Simulation summary

When wurtzite CdTe (P63mc) is calculated with PBEsol, the elastic constant C33 is 71.53 GPa, the elastic constant C44 is 11.80 GPa, the Poisson's ratio (Hill average) is 0.352, the longitudinal speed of sound in a polycrystal is 3.219 km/s, the transverse speed of sound in a polycrystal is 1.540 km/s and the elastic Debye temperature is 158.8 K. As measured, CdTe (F-43m) has a Poisson's ratio of 0.4. As measured, CdTe (zinc blende, F-43m) has a Debye temperature of 163 K (from elastic constants). As measured, CdTe (zincblende, F-43m) has a longitudinal speed of sound of 3.4 km/s (300 K) and a transverse speed of sound of 1.7 km/s (300 K). When HfNb3C2N2 (P-6m2) (fixed TiNb3C2N2 cell) is calculated with PBE, the elastic constant C33 is 680.0 GPa and the elastic constant C44 is 121.2 GPa. When ZrNbO4 (P-4m2) is calculated with LDA, the elastic constant C33 is 356.5 GPa, the elastic constant C44 is 43.25 GPa, the Poisson's ratio (Hill average) is 0.329, the longitudinal speed of sound in a polycrystal is 7.180 km/s, the transverse speed of sound in a polycrystal is 3.621 km/s and the elastic Debye temperature is 553.9 K. We ran PBEsol on KSnSb (P6_3mc) and found that its elastic constant C33 is 31.61 GPa, its elastic constant C44 is 13.54 GPa, its Poisson's ratio (Hill average) is 0.257, its longitudinal speed of sound in a polycrystal is 3.080 km/s, its transverse speed of sound in a polycrystal is 1.762 km/s and its elastic Debye temperature is 176.8 K. We ran PBE+D3 on CsRbBr2 (R-3m) and found that its elastic constant C33 is 15.35 GPa, its elastic constant C44 is 8.29 GPa, its Poisson's ratio (Hill average) is 0.272, its longitudinal speed of sound in a polycrystal is 2.326 km/s, its transverse speed of sound in a polycrystal is 1.302 km/s and its elastic Debye temperature is 118.6 K. We ran optB88-vdW on Mg3ZnO4 (R-3m) and found that its elastic constant C33 is 313.4 GPa, its elastic constant C44 is 87.03 GPa, its Poisson's ratio (Hill average) is 0.221, its longitudinal speed of sound in a polycrystal is 8.175 km/s, its transverse speed of sound in a polycrystal is 4.891 km/s and its elastic Debye temperature is 754.4 K. We ran PBE+D3(BJ) on SnGeSe4 (P-3m1) and found that its elastic constant C33 is 31.26 GPa, its elastic constant C44 is 10.44 GPa and its Poisson's ratio (Hill average) is 0.288. We ran RPBE on Cd2SSe (P-4m2) and found that its elastic constant C33 is 59.93 GPa, its elastic constant C44 is 23.41 GPa, its Poisson's ratio (Hill average) is 0.352, its longitudinal speed of sound in a polycrystal is 3.812 km/s, its transverse speed of sound in a polycrystal is 1.821 km/s and its elastic Debye temperature is 199.6 K. We ran PBE on WSiAs (P4/nmm) and found that its elastic constant C33 is 272.9 GPa, its elastic constant C44 is 91.49 GPa, its Poisson's ratio (Hill average) is 0.295, its longitudinal speed of sound in a polycrystal is 5.192 km/s, its transverse speed of sound in a polycrystal is 2.801 km/s and its elastic Debye temperature is 371.8 K. When ZrSSe (P3m1) is calculated with LDA, the elastic constant C33 is 48.52 GPa, the elastic constant C44 is 13.47 GPa and the Poisson's ratio (Hill average) is 0.218. When hexagonal trilithium antimonide (P6_3/mmc) is calculated with LDA, the elastic constant C33 is 82.79 GPa, the elastic constant C44 is 17.65 GPa, the Poisson's ratio (Hill average) is 0.174, the longitudinal speed of sound in a polycrystal is 4.631 km/s, the transverse speed of sound in a polycrystal is 2.908 km/s and the elastic Debye temperature is 360.8 K. We ran GFN1-xTB (tight binding) on W3ReS6Se2 (P3m1) (remark: doubtful: it relaxed to a cell whose proportions differ from the given one's by over 8%) and found that its elastic constant C33 is 82.69 GPa and its elastic constant C44 is 10.37 GPa.